DFT-HSE06 gives the (N_O–V_O) defect complex in corundum (alumina) (charge +2, spin 1/2, about C1 symmetry, nucleus: Al with 5 O at 1.86 to 1.97 Å and 1 N at 2.00 Å, 2.0 Å from the atom with the most spin) a ²⁷Al C_Q of -1.71 MHz, an EFG asymmetry parameter η of 0.08, a site spin magnetisation (Voronoi-cell integration) of 0.006 electrons, a spin-up minus spin-down s occupation in the atom's PAW sphere of -0.001 electrons and an integrated d spin density inside the atomic PAW sphere of 0.002 electrons.
DD-PBE0 on HSE06 geometries gives Oᵢ in wurtzite aluminum nitride (P6₃mc) (charge -1, spin 1/2, about Cs symmetry, nucleus: Al with 4 N at 1.84 to 1.89 Å, 3.68 Å from the atom with the most spin, mean of 2 alike) (remark: this charge is never the stable one) a ²⁷Al C_Q of -2.59 MHz and a site spin magnetisation (Voronoi-cell integration) of 0.006 electrons.